CH2CHC adsorbed on Si-terminated TaSi2(10-12) by rev-vdW-DF2 (remark: the surface itself rearranges) => net Bader charge of the adsorbate -1.84 e, ΔΦ_ads at an area of 1.53 nm² per adsorbate -0.32 eV, ω_max of the adsorbate (harmonic) 3027 cm^-1
HfF4(ads) on bare monoclinic-phase WO3(001), molecular adsorbate, areal density 0.92 nm⁻² by r²SCAN+rVV10 (remark: partly dissociated, with a bond stretched by over 18%) => net Bader charge of the adsorbate -0.01 e, vacuum level shift ΔE_vac due to adsorption 0.84 eV
the Co vacancy on Si-terminated fluorite CoSi2(311), ideal cut, lowest-energy termination by r²SCAN (remark: this method missed its lab check on pure metals' adatoms; a lower path may exist; a lower form of the defect may exist; may depend on the cell's size; this ideal face wouldn't be stable in equilibrium) => migration barrier parallel to [0-11] 1.19 eV
Si3H8(ads) → SiH3SiHSiH3(ads) + H(ads) on TiSi2(111) (C54 phase, Si termination, Cl precoverage 10.3 nm⁻²), lateral cell area: 1.36 nm² by r²SCAN+rVV10//rev-vdW-DF2 (remark: the same calculation in rev-vdW-DF2 missed its lab check on clean surfaces' barriers; the surface itself rearranges; the layer rearranges into a lower form than its reference; an adsorbed state may be short-lived; it may split as it lands; the layer has a lower arrangement that the search missed; counts from the reactant's rearranged layer; the top may be too high, as its layer is in a higher form than the reactant's; may include a further rebuilding of the surface) => intrinsic activation energy of the surface step, from the adsorbed reactant 2.23 eV
the reaction SiCl(CH3)3* → Si(CH3)3* + Cl* on Cu(111) by RPBE//rev-vdW-DF2 (remark: not checked against measurements) => ΔrE for separately adsorbed species 0.39 eV
ZrO2:Lu (Pca2₁, 6.25% cation-site substitution, 1.56% of O sites vacant for charge balance), Zr30Lu2O63 SQS (one configuration), (111) film, in-plane strain 0% biaxial, single domain, long axis labelled 1, polarization axis labelled 3 with its sense taken from the fluorite parent by PBEsol (remark: not checked against measurements) => elastic tensor component C44 76 GPa, elastic tensor component C55 74 GPa, elastic tensor component C66 108 GPa
one Br-for-Si substitution 3.1 Å deep in PtSi(011) with Si termination, axis convention b < a < c by rev-vdW-DF2 (remark: this method missed its lab check on pure metals) => E_sub (Br from HBr(g) − ½H2(g), Si to Si(s)) 3.29 eV, E_seg (vs. equivalent site 5.1 Å deep, negative when this site is preferred) 0.15 eV
PF2 on the Ni/Si-terminated NiSi(010) surface (b < a < c setting) by rev-vdW-DF2 => net Bader charge of the adsorbate -0.47 e, ΔΦ_ads at an area of 1.16 nm² per adsorbate 0.20 eV, ω_max of the adsorbate (harmonic) 756 cm^-1
neutral Au atom interacting with a neutral Pb atom in vacuum, lowest state found, E(AB) − E(A) − E(B) by scalar-relativistic r²SCAN (remark: not checked against measurements) => pair interaction energy at an interatomic distance of 1 Å 402.1 eV, pair interaction energy at an interatomic distance of 1.1 Å 258.3 eV
amorphous Al2O3 surface bearing 7.2 OH groups per nm², reaction Mo(CO)6 → Mo(CO)5* + CO at a full inhibitor layer of 2,2,6,6-tetramethyl-3,5-heptanedione (enol) (bound by Hthd + OH* → C11H19O2* + H2O; 1.8 per nm²), 10 Pa gas pressure, 1.11 nm² cell by transition-state theory on optB88-vdW//r²SCAN+rVV10 (remark: not checked against measurements; a structure isn't fully relaxed; from a constrained structure, not a true saddle; one patch of a glass that a learned potential made; the slab has a lower form; with estimated vibrations) => log10 of the rate constant from the adsorbed state in s⁻¹ at 250 °C -34.1
bare Pt(111) surface, tricarbonyl(trimethylenemethane)ruthenium adsorbed on a full inhibitor layer of bis(dimethylamino)dimethylsilane (bound by SiMe2(NMe2)2 → SiC6H17N2* + ½ H2; 1.2 per nm²), less one molecule per cell,, 10 Pa gas pressure, 1.67 nm² cell by transition-state theory on optB88-vdW//r²SCAN+rVV10 (remark: not checked against measurements; with estimated vibrations) => base-10 logarithm of the equilibrium fractional coverage of the intact adsorbate at 250 °C, without reactions 0.0
cubic Sc2O3 (space group Ia-3), W on Sc's site, on the 8a site with 6 O neighbours at a mean 2.12 Å by r²SCAN with HSE06 band edges (remark: spin-orbit coupling matters here, and is left out; less sure for a partly filled d or f shell; the host's gap may be too narrow) => (0/-) defect level above the top of the valence band 5.19 eV, (0/-) defect level below the bottom of the conduction band 0.50 eV
initially bare Ir(111), after adsorbing 3.9 H per nm², reaction 1/2 H2(g) → H(surface), 0.76 nm² cell by RPBE//r²SCAN+rVV10 (remark: r2SCAN+rVV10 missed its lab check) => mean energy of reaction for building up this coverage from zero -0.39 eV, avg. reaction energy, initial coverage 1.3 nm⁻², final coverage as stated -0.41 eV
atomic Si adsorbed on Mo(110) precovered with 10.7 O per nm², 1.12 nm² cell by r²SCAN+rVV10//rev-vdW-DF2 (remark: the same calculation in rev-vdW-DF2 missed its lab check on clean surfaces; the layer has a lower arrangement that the search missed) => formation energy with SiH4(g) and H2(g) as reference states -0.39 eV, ΔΔE_ads vs. clean surface (positive = weaker binding) 0.80 eV
α-cristobalite SiO2(101) with 4.9 single silanols per nm², etch step (*O)3SnF + HCl(g) → (*O)2SnClF···*OH (HCl adding across the Sn-O back bond; Sn in place of the reacting Si atom), 1.63 nm² cell by HSE06-D3(BJ)//r²SCAN+rVV10 with a ωB97M-V cluster correction (remark: r2SCAN+rVV10 missed its lab check on barriers) => ΔE‡ relative to the adsorbed reactants 0.38 eV, relative TS energy (separated reactants = 0) -0.10 eV, reverse barrier 0.92 eV
the aqueous conversion of [TiOCl3(H2O)2]⁻ (distorted octahedral, singlet) to [TiOCl3]⁻ (tetrahedral, singlet), balanced by liquid water by PBE0-D3(BJ)/SMD//B3LYP-D4 with no outer waters (remark: not checked against measurements) => standard-state Gibbs free energy change (25 °C) -5.2 kJ/mol
CCHC(ads) → CCC(ads) + H(ads) on Al-terminated Al3Ti(110) by optB88-vdW//rev-vdW-DF2 (remark: the same calculation in rev-vdW-DF2 missed its lab check) => intrinsic activation energy of the surface step, from the adsorbed reactant 1.46 eV
(-111) face of bare monoclinic HfO2, ordered monolayer of the thiol C10H5F17S (R-SH → RS* + H*, R = 1H,1H,2H,2H-perfluorodecyl, H* on a surface anion) by BEEF-vdW on rev-vdW-DF2 geometries (remark: not checked against measurements; a small difference, which magnifies errors; at one density or more, protons moved, so the layer isn't quite the equation's product) => differential reaction energy per molecule from 2.29 to 3.44 molecules/nm² (negative = favorable) -1.5 eV
aqueous [Ni(C6H5O7)(OH)(H2O)2]²⁻, octahedral, triplet, ligand bound by 1 alcohol OH and 2 carboxyl O, protonated at coordinated alcohol O; ligand, in any protonation state: citrate by ωB97M-V/SMD//B3LYP-D4 with no outer waters => highest occupied orbital eigenvalue εH -9.007 eV, LUMO energy (may be a diffuse state) 0.807 eV, Gibbs energy of solvation in a continuum solvent -837.4 kJ/mol, electric dipole moment with respect to the center of mass 10.91 D
gas-phase reaction Al(N(CH3)2)2(hfac) → Al(N(CH3)2)(hfac) + N(CH3)2, hfac: hexafluoroacetylacetonate by r²SCAN-D4//PBE0-D3(BJ) (remark: not checked against measurements) => ΔH_298K of reaction 271.0 kJ/mol
N at the [1-10]-tilt Σ11 (113) symmetric grain boundary in fcc Rh, interstitial segregant, 8.35 atoms/nm² of boundary by LAK + Landauer transport (remark: the same calculation in r2SCAN missed its lab check on pure metals' clean boundaries; may not be converged) => increase in resistance-area product over the clean boundary 0.328 fΩ m², resistance-area product 0.514 fΩ m², mean probability of electron backscattering at the interface 55.0 %, area-normalised Landauer conductance, G/A 1.071 ×10¹⁵ S/m²
the gas-phase dissociative electron attachment e⁻ + WCl2Br → WCl2 + Br⁻ by B2GP-PLYP-D3(BJ)//ωB97X-D3(BJ) (remark: not checked against measurements; a ground state's spin is unsure) => 0 K thermochemical threshold energy 0.69 eV
InGaZnO4 (space group P2/m), vacancy of In, Ga and Zn ordered in rows, charge -1, spin 1, on the In site with 6 O at a mean 2.19 Å, about C2h symmetry, nucleus: In with 6 O at 2.12 to 2.28 Å, 3.98 Å from the atom with the most spin, mean of 2 alike by PBEsol on HSE06 geometries (remark: this charge is never the stable one; the isotropic part lacks core polarization) => Fermi contact hyperfine parameter a of ¹¹⁵In -13.1 MHz, anisotropic ¹¹⁵In hyperfine interaction constant b (A∥ = a + 2b) 0.04 MHz
YF3(010), reaction YCl2* + F* → Y vacancy + YFCl2(g) at a top Y atom (originally bonded to 8 F), A = 1.66 nm² per surface cell by r²SCAN+rVV10 (remark: not checked against measurements) => energy required for desorption of the etch product 6.38 eV
Ru(cyclo[CH2CHCHCHCHCH])(C6H6) adsorbed on Al-terminated RuAl(100) by optB88-vdW//rev-vdW-DF2 (remark: the same calculation in rev-vdW-DF2 missed its lab check; some starts fell apart, so it may be short-lived) => formation energy (reference species: Ru(s), CH4(g), H2(g)) 11.94 eV
the reaction CH3N(CH)CH2* → CH3N(CH)CH* + H* on Al/Ir-terminated IrAl(110) by rev-vdW-DF2 (remark: this method missed its lab check) => intrinsic activation energy of the surface step, from the adsorbed reactant 0.89 eV
polar orthorhombic HfO2 (space group Pca2_1) with 12.5% of the cations replaced by Ga and 12.5% by Ta, fully relaxed, one Hf24Ga4Ta4O64 special quasirandom structure (SQS), single-domain, x_1 along the long axis and x_3 along P, with P referenced to fluorite by PBEsol (remark: not checked against measurements) => elastic tensor component C44 75 GPa, elastic tensor component C55 66 GPa, elastic tensor component C66 104 GPa
gas-phase reaction SeH(tBu) → Se + isobutane by ωB97M(2)//PBE0-D3(BJ) (remark: not checked against measurements) => ΔH_298K for the reaction 167.8 kJ/mol
Si(100)-(2×1):F with one F on each dimer atom, etch step (*Si)2(*SiF)SiF → the surface without it + SiF2(g) (SiF2 leaving, with its neighbour's F), A = 1.18 nm² per surface cell by RPBE//r²SCAN+rVV10 (remark: r2SCAN+rVV10 missed its lab check on barriers; for the first to leave a perfect terrace; the products lie above the transition state; the saddle covers only part of the step) => forward activation energy 1.92 eV
alpha-SnO (space group P4/nmm), vacancy of O, charge +2, atom: Sn with 3 O at 2.12 to 2.18 Å, 2.4 Å from the defect by r²SCAN => QTAIM atomic charge of Sn in the ground state 1.26 e, Sn Bader charge variation ΔQ with respect to the perfect lattice -0.06 e
gas-phase ion-pair formation e⁻ + FeCpH(CO) → FeCpH⁻ + CO⁺ + e⁻ by ωB97M-V//ωB97X-D3(BJ) (remark: not checked against measurements) => 0 K thermochemical threshold energy 14.09 eV
a-In–Ga–Zn–O with cation ratio In:Ga:Zn = 1:4:1, O atom (bonded to 1 In, 1 Ga and 2 Zn; 3.82 Å from the defect) at an O vacancy holding one H (charge +1; as H on metal; the missing O was bonded to 3 Ga; nearest metals Ga at 1.8 Å, Ga at 2.3 Å, Ga at 2.8 Å, Ga at 3.0 Å and Ga at 3.1 Å) by LAK on r²SCAN geometries (remark: such values missed their lab check; a learned potential made the glass) => ¹⁷O quadrupolar coupling constant C_Q -2.72 MHz